- GaN, interstitial Mo, charge +1, spin 1/2, about C3v symmetry, nucleus: Ga with 4 N at 1.92 to 2.00 Å and 1 Mo at 2.69 Å, 2.69 Å from the atom with the most spin, mean of 3 alike: PBEsol on HSE06 geometries (remark: the sign means little, as η is near 1) quadrupole coupling eQVzz/h of ⁶⁹Ga -15.1 MHz